## InAsS3 (Cmc21)
MPB, on r2SCAN with the gap of HSE06 results
remark: the shortest wavelength that was tried
short-wavelength limit of anomalous group-velocity dispersion in a waveguide: 992 nm

## tetragonal β-bismuth oxide
MPB, on r2SCAN with the gap of HSE06 results
short-wavelength limit of anomalous group-velocity dispersion in a waveguide: 727 nm

## MgCd2Te3 (Cc, monoclinic)
MPB, on r2SCAN with the gap of HSE06 results
short-wavelength limit of anomalous group-velocity dispersion in a waveguide: 910 nm

## In4SeS3 (Pmn21)
MPB, on r2SCAN+rVV10 with the gap of HSE06 results
short-wavelength limit of anomalous group-velocity dispersion in a waveguide: 947 nm

## PZT 50/50 (Pb2ZrTiO6) (R3, rhombohedral)
MPB, on r2SCAN with the gap of HSE06 results
short-wavelength limit of anomalous group-velocity dispersion in a waveguide: 614 nm

## Ag2Hg3CdGa2S8 (P1, triclinic)
MPB, on r2SCAN with the gap of HSE06 results
short-wavelength limit of anomalous group-velocity dispersion in a waveguide: 1114 nm

## CuGa3As2Te2 (P-4m2, tetragonal)
MPB, on r2SCAN with the gap of HSE06 results
remark: the shortest wavelength that was tried
short-wavelength limit of anomalous group-velocity dispersion in a waveguide: 1630 nm

## ilmenite-type ZnTiO3 (R-3)
MPB, on r2SCAN with the gap of HSE06 results
short-wavelength limit of anomalous group-velocity dispersion in a waveguide: 598 nm

## Ba4ZrTi3O12 (I4mm, tetragonal)
MPB, on r2SCAN with the gap of HSE06 results
short-wavelength limit of anomalous group-velocity dispersion in a waveguide: 662 nm

## Ba3Y2O6 (I4/mmm, tetragonal)
MPB, on r2SCAN with the gap of HSE06 results
short-wavelength limit of anomalous group-velocity dispersion in a waveguide: 667 nm

## GaAsSe3 (Cmc2_1, orthorhombic)
MPB, on r2SCAN with the gap of HSE06 results
remark: the shortest wavelength that was tried
short-wavelength limit of anomalous group-velocity dispersion in a waveguide: 1667 nm

## rhombohedral Bi2Te3 (R-3m)
MPB, on r2SCAN+rVV10 with the gap of HSE06 results
remark: the shortest wavelength that was tried
short-wavelength limit of anomalous group-velocity dispersion in a waveguide: 1610 nm

## MgHgO2 (R-3m, rhombohedral)
MPB, on r2SCAN with the gap of HSE06 results
short-wavelength limit of anomalous group-velocity dispersion in a waveguide: 692 nm

## Bi2Si2O7 (C2/m, monoclinic)
MPB, on r2SCAN with the gap of HSE06 results
short-wavelength limit of anomalous group-velocity dispersion in a waveguide: 658 nm

## Sr6ZrO8 (Fm-3m, cubic)
MPB, on r2SCAN with the gap of HSE06 results
short-wavelength limit of anomalous group-velocity dispersion in a waveguide: 678 nm

## PZT 20/80 (Pb5ZrTi4O15) (Cmm2, orthorhombic)
MPB, on r2SCAN with the gap of HSE06 results
short-wavelength limit of anomalous group-velocity dispersion in a waveguide: 585 nm

## Ti9SnO20 (C2/m, monoclinic)
MPB, on r2SCAN with the gap of HSE06 results
short-wavelength limit of anomalous group-velocity dispersion in a waveguide: 638 nm

## pseudowollastonite-type SrGeO3 (C2/c)
MPB, on r2SCAN with the gap of HSE06 results
short-wavelength limit of anomalous group-velocity dispersion in a waveguide: 665 nm

## K2AuBi (Cmcm, orthorhombic)
MPB, on r2SCAN+rVV10 with the gap of HSE06 results
short-wavelength limit of anomalous group-velocity dispersion in a waveguide: 982 nm

## cubic perovskite barium titanate
MPB, on r2SCAN with the gap of HSE06 results
short-wavelength limit of anomalous group-velocity dispersion in a waveguide: 704 nm

## CaLaMgTaO6 (Pc, monoclinic)
MPB, on r2SCAN with the gap of HSE06 results
short-wavelength limit of anomalous group-velocity dispersion in a waveguide: 573 nm

## ZnBeTe2 (P-4m2)
MPB, on r2SCAN with the gap of HSE06 results
short-wavelength limit of anomalous group-velocity dispersion in a waveguide: 674 nm

## Ba2La2O5 (Cmce, orthorhombic)
MPB, on r2SCAN with the gap of HSE06 results
short-wavelength limit of anomalous group-velocity dispersion in a waveguide: 600 nm

## NaLa2TaO6 (P2_1/c, monoclinic)
MPB, on r2SCAN with the gap of HSE06 results
short-wavelength limit of anomalous group-velocity dispersion in a waveguide: 575 nm

## Ruddlesden-Popper strontium orthotitanate (I4/mmm, tetragonal), gap: own
MPB, on r2SCAN with the gap of HSE06 results
short-wavelength limit of anomalous group-velocity dispersion in a waveguide: 674 nm

## wolframite-type ScTaO4 (P2/c)
MPB, on r2SCAN with the gap of HSE06 results
short-wavelength limit of anomalous group-velocity dispersion in a waveguide: 563 nm

## BaY2Te4 (Pnma, orthorhombic)
MPB, on r2SCAN+rVV10 with the gap of HSE06 results
remark: the shortest wavelength that was tried
short-wavelength limit of anomalous group-velocity dispersion in a waveguide: 979 nm

## Sr3Si2As4 (C2/c)
MPB, on r2SCAN with the gap of HSE06 results
short-wavelength limit of anomalous group-velocity dispersion in a waveguide: 918 nm

## BaLu2Te4 (Pnma, orthorhombic)
MPB, on r2SCAN with the gap of HSE06 results
remark: the shortest wavelength that was tried
short-wavelength limit of anomalous group-velocity dispersion in a waveguide: 983 nm

## Sb2TeSe2 (R3m, rhombohedral)
MPB, on r2SCAN+rVV10 with the gap of HSE06 results
remark: the shortest wavelength that was tried
short-wavelength limit of anomalous group-velocity dispersion in a waveguide: 2151 nm

## Sc2WO6 (P4_2/mnm, tetragonal)
MPB, on r2SCAN with the gap of HSE06 results
short-wavelength limit of anomalous group-velocity dispersion in a waveguide: 634 nm

## GaTe (R3m)
MPB, on r2SCAN with the gap of HSE06 results
remark: the shortest wavelength that was tried
short-wavelength limit of anomalous group-velocity dispersion in a waveguide: 2172 nm